Simulation summary

PET-OMAD-S (machine-learned potential) predicts that Cs2Pb2IBr5 (space group Cm) has a bulk modulus of 16 GPa. MACE-MPA-0+D3(BJ) (machine-learned potential) gives RuInI<sub>6</sub> (space group No. 5) a bulk modulus of 13 GPa. MACE-MPA-0 (machine-learned potential) gives Ta3NbAu2 (space group Fmm2) (remark: doubtful: it relaxed to a cell whose proportions differ from the given one's by over 8%) a bulk modulus of 183 GPa. PET-OMAD-S (machine-learned potential) gives Sr<sub>6</sub>Se<sub>2</sub>TeS<sub>3</sub> (space group No. 8) a bulk modulus of 46 GPa. PET-OMAD-S (machine-learned potential) predicts that Ti2Al3Pt3 (space group Pmmn) has a bulk modulus of 154 GPa. MACE-MPA-0 (machine-learned potential) gives AlGaBi<sub>2</sub>O<sub>8</sub> (space group No. 71) a bulk modulus of 166 GPa. PET-MAD-S 1.6 (machine-learned potential) gives Rh2CuAl8 (space group C2/m) a bulk modulus of 115 GPa. PBEsol predicts that TiVAl<sub>2</sub> (space group No. 139) has a bulk modulus of 136 GPa. r2SCAN gives Rh<sub>3</sub>Pt<sub>12</sub>Cu (space group No. 123) a bulk modulus of 267 GPa. EAM (force field) predicts that Ti3Mo2Pt (space group P4/mmm) has a bulk modulus of 174 GPa. PBEsol predicts that LaYCu<sub>2</sub>Hf<sub>4</sub>N<sub>8</sub> (space group No. 38) has a bulk modulus of 211 GPa. r2SCAN predicts that MnFeCoPd (space group No. 99) (remark: doubtful: it relaxed to a cell whose proportions differ from the given one's by over 8%) has a bulk modulus of 150 GPa.